Within r2SCAN meta-GGA, HgH2P4O12 (No. 14) is found to have a calculated least direct gap of 4.17 eV and a calculated band gap with spin-orbit coupling of 3.99 eV.

Within r²SCAN+rVV10, CeSrRb2Te4 (No. 10) is found to have a calculated least direct gap of 0.60 eV and a calculated band gap with spin-orbit coupling of 0.40 eV.

Within r²SCAN+rVV10, UCe2K2S6 (No. 12) is found to have a calculated least direct gap of 0.29 eV and a calculated band gap with spin-orbit coupling of 0.28 eV.

KBiMgI6 (P312) was studied in HSE06 hybrid DFT, where its calculated least direct gap equals 3.53 eV, its calculated band gap with spin-orbit coupling equals 2.32 eV and its calculated least direct gap with spin-orbit coupling equals 2.34 eV.

Na2SeI6 (R-3) was studied in HSE06 hybrid DFT, where its calculated least direct gap equals 2.40 eV, its calculated band gap with spin-orbit coupling equals 2.03 eV and its calculated least direct gap with spin-orbit coupling equals 2.10 eV.

PuAg2Cs3Cl8 (No. 12) was studied in r²SCAN+rVV10, where its calculated least direct gap equals 1.10 eV and its calculated band gap with spin-orbit coupling equals 0.86 eV.

Within HSE06 hybrid DFT, Sc3CeS6 (No. 11) is found to have a calculated least direct gap of 1.39 eV.

Within HSE06 hybrid DFT, Sr2CoTeO6 (P-1) is found to have a calculated least direct gap of 3.30 eV and a calculated band gap with spin-orbit coupling of 3.23 eV.

Ra2CoNbO6 (I4/mmm) was studied in HSE06 hybrid DFT, where its calculated least direct gap equals 2.50 eV and its calculated band gap with spin-orbit coupling equals 2.41 eV.

NiCuCsF5 (No. 74) was studied in r²SCAN+U, where its calculated least direct gap equals 2.16 eV.

CuScSe2 (C2/m) was studied in HSE06 hybrid DFT, where its calculated least direct gap equals 1.61 eV and its calculated band gap with spin-orbit coupling equals 1.48 eV.

SnFeF4 (No. 14) was studied in HSE06 hybrid DFT, where its calculated least direct gap equals 3.05 eV and its calculated band gap with spin-orbit coupling equals 2.90 eV.

La3N2Br3 (No. 63) was studied in HSE06 hybrid DFT, where its calculated least direct gap equals 2.50 eV and its calculated band gap with spin-orbit coupling equals 2.12 eV.

Within r²SCAN+rVV10, LiAsI4 (C2/c) is found to have a calculated least direct gap of 2.21 eV and a calculated band gap with spin-orbit coupling of 2.00 eV.

Within HSE06 hybrid DFT, oxygen (No. 69) is found to have a calculated least direct gap of 4.41 eV.

Within HSE06 hybrid DFT, SnPtBa2O6 (No. 166) is found to have a calculated least direct gap of 2.78 eV, a calculated band gap with spin-orbit coupling of 2.71 eV and a calculated least direct gap with spin-orbit coupling of 2.72 eV.